Simulation summary

* PtCrZr2 [P4/mmm, No. 123]: r²SCAN mean spins by Hirshfeld partitioning (Cr) 1.39 μB
* AuLi7N2 [Cmmm, No. 65]: r²SCAN principal component of the electric field gradient at the gold site 4.56 ×10²¹ V/m², asymmetry parameter η of the Au EFG tensor 0.86, size of the Au NMR quadrupolar coupling C_Q 60.3 MHz, highest Au NQR frequency 33.7 MHz
* tetragonal BiOI(001)/orthorhombic Ag2SeO4(011): r2SCAN+rVV10 with HSE06 band edges (remark: this method missed its lab check) ΔE_c (BiOI relative to Ag2SeO4) -0.95 eV
* La2Ti2O7 [P21], Zr on La's site, site 2a at 0.28 0.1 0.61, in the growth that favours it most: r2SCAN with HSE06 band edges formation energy in the +1 charge state with the Fermi level at the valence band maximum -2.99 eV
* Ca4Ba2N [I4/mmm, No. 139]: r²SCAN principal component of the electric field gradient at the barium site -2.25 ×10²¹ V/m², asymmetry parameter η of the Ba EFG tensor 0.00, size of the Ba NMR quadrupolar coupling C_Q 12.9 MHz, highest Ba NQR frequency 6.43 MHz, principal component of the electric field gradient at the nitrogen site -1.23 ×10²¹ V/m², asymmetry parameter η of the N EFG tensor 0.00
* GaSr2GeP [P21/m, No. 11]: r2SCAN + SOC (remark: The undoped crystal's own electrons and holes change the coefficient by 10 μV/K or more up to 10¹⁸ per cm³ at 300 K, up to 10¹⁹ at 600 K and up to 10²⁰ at 900 K, and the second set's often at heavier doping and lower temperature too. Those values hang on the gap, and on giving electrons and holes the same relaxation time. r2SCAN usually makes a gap too narrow. HSE06 gives these bands a gap of 0.39 eV) thermopower S at 300 K (undoped, direction of third-highest electrical conductivity) -22 uV/K
* Pt2Ba3 [P-3m1, No. 164]: r²SCAN principal component of the electric field gradient at the platinum site -6.81 ×10²¹ V/m², asymmetry parameter η of the Pt EFG tensor 0.00
* Sc3LiCl8 [R-3m, No. 166]: HSE06 size of the largest magnetic moment inside any scandium atomic sphere 0.53 μB
* La4PdCu [P4/mcc]: r²SCAN principal component of the electric field gradient at the copper site 0.18 ×10²¹ V/m², size of the Cu NMR quadrupolar coupling C_Q 0.981 MHz, highest Cu NQR frequency 0.490 MHz
* GaIr2RhSc4 [R-3m, No. 166], 193Ir Mössbauer parameters: r²SCAN Ir quadrupole splitting -0.24 mm/s, principal component of the electric field gradient at the iridium site -1.54 ×10²¹ V/m², asymmetry parameter η of the Ir EFG tensor 0.00
* Mo2WTe4Se2 [P3m1, No. 156], p-type transport: r2SCAN + SOC (remark: The undoped crystal's own electrons and holes change the coefficient by 10 μV/K or more up to 10¹⁹ per cm³ at 600 K and up to 10²⁰ at 900 K, and the second set's often at heavier doping and lower temperature too. Those values, of which some even have their sign reversed, hang on the gap, and on giving electrons and holes the same relaxation time. r2SCAN usually makes a gap too narrow. HSE06 gives these bands a gap of 0.71 eV) Seebeck coefficient (1e+19 cm⁻³ doping, 900 K) -15 uV/K
* CrMo2Si [Ama2, No. 40]: r²SCAN stabilization energy of the best altermagnetic state over the best competing magnetic state 14 meV per magnetic atom
* PtCu2Si [Imm2, No. 44]: r²SCAN principal component of the electric field gradient at the platinum site -2.99 ×10²¹ V/m², asymmetry parameter η of the Pt EFG tensor 0.92, asymmetry parameter η of the Si EFG tensor 0.43
* Zn4AuPd [C2/m, No. 12], 197Au Mössbauer parameters: r²SCAN Au quadrupole splitting 0.52 mm/s, principal component of the electric field gradient at the gold site 4.38 ×10²¹ V/m², asymmetry parameter η of the Au EFG tensor 0.84
* GaCo2Ca [P63/mmc, No. 194]: r2SCAN + SOC magnetocrystalline anisotropy K 0.064 MJ/m³, magnetic anisotropy ΔE 0.015 meV per magnetic atom
* ScAuSrSe3 [Pnma, No. 62], 197Au Mössbauer parameters: r²SCAN Au quadrupole splitting 1.62 mm/s, principal component of the electric field gradient at the gold site 15.3 ×10²¹ V/m², asymmetry parameter η of the Au EFG tensor 0.08
* ε-Al8Fe5, V_Fe^{0}, site 12e at 0.36 0 0, Fe-rich: r²SCAN (remark: ends as Al on Fe's site beside a vacancy of Al) ΔM_net 3.1 μB
* PdRhNiHf [Pmmm, No. 47]: r2SCAN + SOC orbital moment of Rh for a-axis magnetisation 0.018 μB, orbital moment of Pd for a-axis magnetisation 0.009 μB, orbital magnetic moment of hafnium with spins along c -0.005 μB, orbital magnetic moment of nickel with spins along c 0.041 μB
* VTaLi4O6 [C2, No. 5]: r2SCAN + SOC magnetocrystalline anisotropy K 0.017 MJ/m³, magnetic anisotropy ΔE 0.011 meV per magnetic atom
* pyrochlore-type scandium pyrosilicate, Ni_Sc: r2SCAN with HSE06 band edges unpaired electron number in the q = -3 state 0.00
* Al5RhCo4 [P4/mmm, No. 123]: r2SCAN + SOC orbital magnetic moment of rhodium with spins along c 0.004 μB
* Hg2NaF5 [Cmcm, No. 63]: r²SCAN principal component of the electric field gradient at the mercury site -9.70 ×10²¹ V/m², asymmetry parameter η of the Hg EFG tensor 0.58
* orthorhombic Zn2SnO4(101) [spinel (111)]/hexagonal K3Bi(0001): r2SCAN+rVV10 with HSE06 band edges (remark: this method missed its lab check) ΔE_c (Zn2SnO4 relative to K3Bi) -0.01 eV
* Mo2TiSe4S2 [P3m1, No. 156], electron carriers: r2SCAN + SOC (remark: The undoped crystal's own electrons and holes change the coefficient by 10 μV/K or more up to 10²¹ per cm³ at 300 K, up to 10²¹ at 600 K and up to 10²¹ at 900 K, and the second set's often at heavier doping and lower temperature too. Those values, of which some even have their sign reversed, hang on the overlap, and on giving electrons and holes the same relaxation time. r2SCAN can close a real gap. HSE06 gives these bands a gap of 0.05 eV) Seebeck coefficient (1e+18 cm⁻³ doping, 600 K) 3 uV/K, Seebeck coefficient (1e+19 cm⁻³ doping, 600 K) 2 uV/K, Seebeck coefficient (1e+20 cm⁻³ doping, 600 K) -9 uV/K